DFT results

Formula & Space group & Case & Functional & Static dielectric constant \\
\hline
Cd2I3Cl & R-3m & +0.8% biaxial strain in the (0001) plane & PBE+D3(BJ) & 9.8 \\